- Ti2V2W3 (space group R-3m): DFT (r2SCAN) electrons per atom (filled shells, Ti 3d) 2.9, band centre from the Fermi level (filled shells, Ti 3d) -1.67 eV, electrons per atom (filled shells, V 3d) 3.9, band centre from the Fermi level (filled shells, V 3d) -1.49 eV, electrons per atom (filled shells, W 5d) 5.1, band centre from the Fermi level (filled shells, W 5d) -2.21 eV
- Cs2MgPo2 (space group Ibam): r²SCAN+rVV10 electrons per atom (filled shells, Cs 5p) 6.0, band centre from the valence band top (filled shells, Cs 5p) -8.66 eV, electrons per atom (filled shells, Po 6p) 5.3, band centre from the valence band top (filled shells, Po 6p) -1.00 eV
- LaCu3Si (space group Cmcm): DFT (r2SCAN) electrons per atom (filled shells, Si 3p) 3.4, band centre from the Fermi level (filled shells, Si 3p) -2.77 eV
- LaRuY (space group P-62m, #189): DFT (r2SCAN) electrons per atom (filled shells, Ru 4d) 7.5, band centre from the Fermi level (filled shells, Ru 4d) -1.83 eV
- LiSrSbS3 (space group P21/c): DFT (r2SCAN) electrons per atom (filled shells, Sb 5s) 1.8, band centre from the valence band top (filled shells, Sb 5s) -8.30 eV, electrons per atom (filled shells, Sb 5p) 2.5, electrons per atom (filled shells, S 3p) 5.0, band centre from the valence band top (filled shells, S 3p) -2.05 eV
- Ga9Ru5Sm2 (space group I4/mmm, #139): DFT (r2SCAN) electrons per atom (filled shells, Ga 4p) 2.0, band centre from the Fermi level (filled shells, Ga 4p) -3.82 eV
- C8H14F3PS (space group P-1, #2): r²SCAN+rVV10 electrons per atom (filled shells, C 2p) 2.9, band centre from the valence band top (filled shells, C 2p) -4.68 eV, electrons per atom (filled shells, H 1s) 0.7, band centre from the valence band top (filled shells, H 1s) -4.54 eV, electrons per atom (filled shells, P 3p) 2.4, band centre from the valence band top (filled shells, P 3p) -5.40 eV
- Bi4Hg3Sb2 (space group P-1, #2): r²SCAN+rVV10 electrons per atom (filled shells, Hg 5d) 9.9, band centre from the Fermi level (filled shells, Hg 5d) -7.15 eV, electrons per atom (filled shells, Bi 6s) 1.9, band centre from the Fermi level (filled shells, Bi 6s) -11.03 eV, electrons per atom (filled shells, Bi 6p) 3.3, band centre from the Fermi level (filled shells, Bi 6p) -2.89 eV
- PmRb2SmTe4 (space group P2/m, #10): r²SCAN+rVV10 electrons per atom (filled shells, Te 5p) 4.8, band centre from the valence band top (filled shells, Te 5p) -1.56 eV
- Cu4La2MgZn3 (space group P-4m2, #115): DFT (r2SCAN) electrons per atom (filled shells, La 5d) 2.6, band centre from the Fermi level (filled shells, La 5d) -2.12 eV, electrons per atom (filled shells, La 4f) 0.2, band centre from the Fermi level (filled shells, La 4f) -1.58 eV, electrons per atom (filled shells, Cu 3d) 9.8, band centre from the Fermi level (filled shells, Cu 3d) -3.15 eV
- Ga5Ti6W (space group C2/m, #12): DFT (r2SCAN) electrons per atom (filled shells, Ga 4p) 2.5, band centre from the Fermi level (filled shells, Ga 4p) -3.07 eV
- Sb8Ti5 (space group I4_122, #98): DFT (r2SCAN) electrons per atom (filled shells, Ti 3d) 3.1, band centre from the Fermi level (filled shells, Ti 3d) -1.87 eV, electrons per atom (filled shells, Sb 5s) 1.7, band centre from the Fermi level (filled shells, Sb 5s) -9.76 eV, electrons per atom (filled shells, Sb 5p) 3.5, band centre from the Fermi level (filled shells, Sb 5p) -3.46 eV
- HgIn3K (space group I4mm, #107): DFT (r2SCAN) electrons per atom (filled shells, In 5p) 2.2, band centre from the Fermi level (filled shells, In 5p) -2.66 eV
- KRbS2SeSn (space group P-1, #2): r²SCAN+rVV10 electrons per atom (filled shells, Sn 5p) 2.0, electrons per atom (filled shells, Se 4p) 4.9, band centre from the valence band top (filled shells, Se 4p) -0.87 eV, electrons per atom (filled shells, S 3p) 4.9, band centre from the valence band top (filled shells, S 3p) -1.59 eV
- GeIr4Si3Y2 (space group P-4m2, #115): DFT (r2SCAN) electrons per atom (filled shells, Y 4d) 2.1, band centre from the Fermi level (filled shells, Y 4d) -2.96 eV, electrons per atom (filled shells, Ir 5d) 8.1, band centre from the Fermi level (filled shells, Ir 5d) -3.45 eV, electrons per atom (filled shells, Ge 4s) 1.3, band centre from the Fermi level (filled shells, Ge 4s) -9.82 eV
- Ca7Pd2Au2 (space group Imm2): DFT (r2SCAN) electrons per atom (filled shells, Pd 4d) 9.7, band centre from the Fermi level (filled shells, Pd 4d) -2.92 eV, electrons per atom (filled shells, Au 5d) 9.9, band centre from the Fermi level (filled shells, Au 5d) -4.91 eV